We ran DFT-PBEsol on Co replacing Ni (Co(Ni)) in tetragonal Rb3NiO2 (space group P4_2/mnm) (on 1 of 4 sublattice sites) and found that its energy of substitution is -0.15 eV. We ran r2SCAN+SOC on Cu substituting for Pt (site 3 of 3) in RhPt5 (space group P4/mmm) (1 in 45) (remark: doubtful: it includes the strain energy of another functional's geometry) and found that its energy of substitution is -0.26 eV. We ran DFT-HSE06 on Mo replacing vanadium (Mo(V)) (12-fold site) in tetragonal V5Sb4 (space group I4/m) (on 1 of 15 sublattice sites) (remark: doubtful: it includes the strain energy of another functional's geometry) and found that its energy of substitution is 0.17 eV. We ran DFT-PBEsol on Na replacing Zn (Na(Zn)) in wurtzite zinc oxide (space group P6_3mc) (on 1 of 18 sublattice sites) and found that its energy of substitution is 1.42 eV. We ran r2SCAN+rVV10 on Fe replacing Cu (Fe(Cu)) in trigonal CoAuCuSn3 (space group P-3m1) (on 1 of 6 sublattice sites) (remark: doubtful) and found that its energy of substitution is 0.31 eV. We ran DFT-HSE06 on As substituting for Sn in Ti3Sn (space group Pm-3m) (1 in 8) and found that its energy of substitution is -0.77 eV. We ran PET-OMat-S (machine-learned potential) on Te replacing Bi (Te(Bi)) (site 1 of 2) in rhombohedral NaScBi2O6 (space group R3) (on 1 of 8 sublattice sites) and found that its energy of substitution is -0.98 eV. We ran DFT-r2SCAN on Cd substituting for Pd (12-fold site) in SrPd3P (space group C2/m) (1 in 18) and found that its energy of substitution is 0.76 eV. We ran PET-OMat-S+D3(BJ) (machine-learned potential) on Cl replacing Se (Cl(Se)) (site 2 of 2) in monoclinic Se2S (space group P2_1) (on 1 of 24 sublattice sites) and found that its energy of substitution is 0.13 eV. We ran r2SCAN+D3(BJ) on Se replacing Ga (Se(Ga)) in cubic spinel zinc gallate (on 1 of 8 sublattice sites) and found that its energy of substitution is 6.91 eV. We ran PET-OMat-S (machine-learned potential) on In replacing Y (In(Y)) in rhombohedral Y3ScO6 (space group R-3) (on 1 of 12 sublattice sites) and found that its energy of substitution is 5.40 eV. When Au substituting for Zn in Ti2ZnSb3 (space group P-4m2) (1 in 4) is calculated with DFT-r2SCAN, the energy of substitution is 0.07 eV. When Ga replacing Ag (Ga(Ag)) in cubic PtAg3 (space group Pm-3m) (on 1 of 24 sublattice sites) is calculated with PET-OMat-S (machine-learned potential), the energy of substitution is -0.98 eV. We ran BLYP on Pb replacing Na (Pb(Na)) (site 1 of 2) in rhombohedral KNa2LaCl6 (space group R3) (on 1 of 6 sublattice sites) (remark: doubtful: it includes the strain energy of another functional's geometry) and found that its energy of substitution is 3.37 eV. We ran DFT-HSE06 on Ge replacing Al (Ge(Al)) (site 1 of 7) in monoclinic MoAl4 (space group Cm) (on 1 of 24 sublattice sites) and found that its energy of substitution is 0.22 eV. We ran DFT-r2SCAN on S replacing P (S(P)) (next to 6 Ru and 3 Ti) in trigonal TiRuP (space group P31m) (on 1 of 9 sublattice sites) and found that its energy of substitution is 1.06 eV.